Calculated properties

Task: estimate the r2SCAN result for CdO in I4/m, no. 87.
Answer: electron density of states mass 0.18 m_e, effective density of conduction states at 300 K 1.8e+18 per cm³, distance to the next conduction band 4.31 eV, hole mass 1.7 m_e, hole density of states mass 3.2 m_e and effective density of valence states at 300 K 1.4e+20 per cm³